DFT results

Q: What does DFT-r2SCAN give for LaRhPdSn2 [P4/nmm]?
A: The La 5d PDOS per atom integrated over occupied states is 2.0, the barycentre of the filled part of the La 5d band referenced to the Fermi energy is -2.35 eV, the La 4f PDOS per atom integrated over occupied states is 0.2, the barycentre of the filled part of the La 4f band referenced to the Fermi energy is -1.76 eV, the Rh 4d PDOS per atom integrated over occupied states is 8.4 and the barycentre of the filled part of the Rh 4d band referenced to the Fermi energy is -2.52 eV.

Q: What does DFT-r2SCAN give for tetragonal AmLi₂SiO₄ [No. 121]?
A: The me* is 0.51 m0.

Q: What does DFT-r2SCAN give for NiCu5Au6 [Immm]?
A: The ΔEf is -0.03 eV atom⁻¹.

Task: estimate the r2SCAN+rVV10 result for monoclinic Y₆AsTe₃Se₂ [No. 12].
Answer: barycentre of the filled part of the Te 5s band referenced to the Fermi energy -12.64 eV, Te 5p PDOS per atom integrated over occupied states 4.6, barycentre of the filled part of the Te 5p band referenced to the Fermi energy -4.24 eV, Se 4p PDOS per atom integrated over occupied states 4.6 and barycentre of the filled part of the Se 4p band referenced to the Fermi energy -5.32 eV

Task: estimate the r2SCAN+rVV10 result for triclinic C₁₀H₁₇NO₃S [No. 2].
Answer: electron DOS effective mass 3.9 m0, conduction band effective density of states Nc at room temperature 2e+20 per cm³, gap to the next-higher conduction band 0.03 eV, hole mass 22 m0, mdh* 12 m0 and valence band effective density of states Nv at room temperature 1e+21 per cm³

Q: What does DFT-r2SCAN give for Pr3Ni6Si2 [Im-3m]?
A: The dip position in the reflection spectrum is 490 nm and the minimum reflectance of the dip is 46 %.

Task: estimate the DFT-r2SCAN result for K2MgPu3O12 [P-1].
Answer: valence band effective density of states Nv at room temperature 1.1e+21 per cm³, E(VB) − E(VB−1) in the spin channel of the valence-band maximum 0.60 eV and energy separation between the spin-up and spin-down valence-band maxima 0.72 eV

Q: What does DFT-r2SCAN give for tetragonal Zn₃AuY₄ [No. 123]?
A: The worst-axis ρ0λ is 19.6 ×10⁻¹⁶ Ω m².